Calculated properties

When a monoclinic In4La3Mg2(001) slab (C2/m, #12) (17.2 Å film) is calculated with r2SCAN, the density of states within about 0.2 eV of the Fermi level is 0.609 states/eV per atom.